DFT results

Calculations on a substrate-free ultrathin HfO₂ film (polar orthorhombic Pmn21 parent phase, (110) orientation, 3 cation layers) (orientation given in the axes of a 3.4 × 5.1 × 3.8 Å cell, both faces clean) with r2SCAN+rVV10 (remark: not checked against measurements) yield a mean cation–anion bond length in cation layer 1 (numbered from the surface, average of the two faces) of 2.114 Å and a mean cation–anion bond length in cation layer 2 (numbered from the surface, average of the two faces) of 2.124 Å. With r2SCAN+rVV10, we obtain for a vacuum-separated ZrO₂ (010) slab containing 4 cation planes and constructed from the non-centrosymmetric orthorhombic structure (space group Pca2_1) (uncapped clean surfaces, c-axis polar) (remark: not checked against measurements) a mean cation–anion bond length in cation layer 1 (numbered from the surface, average of the two faces) of 2.088 Å and a mean cation–anion bond length in cation layer 2 (numbered from the surface, average of the two faces) of 2.150 Å. With r2SCAN+rVV10, we obtain for a vacuum-separated Hf₀.₅Zr₀.₅O₂ (201) slab containing 5 cation planes and constructed from the antipolar orthorhombic structure (space group Pbca) (indexed with a = 10.0 Å, b = 5.2 Å, c = 5.1 Å, alternating Hf/Zr layers, no adsorbates) (remark: not checked against measurements; it may have no barrier to the lower form; only metastable) a mean metal–ligand bond distance ⟨d⟩ in metal layer 1 numbered from the termination with the higher vacuum level of 2.079 Å, a mean metal–ligand bond distance ⟨d⟩ in metal layer 2 numbered from the termination with the higher vacuum level of 2.137 Å, a mean metal–ligand bond distance ⟨d⟩ in metal layer 3 numbered from the termination with the higher vacuum level of 2.159 Å, a mean metal–ligand bond distance ⟨d⟩ in metal layer 4 numbered from the termination with the higher vacuum level of 2.143 Å and a mean metal–ligand bond distance ⟨d⟩ in metal layer 5 numbered from the termination with the higher vacuum level of 2.061 Å.